{"compound": "InAuS3", "space_group": "C2/c", "method": "DFT-PBE", "d_min(In–first shell) [Å]": 2.579, "maximum distance from In to its first-shell neighbors [Å]": 2.955}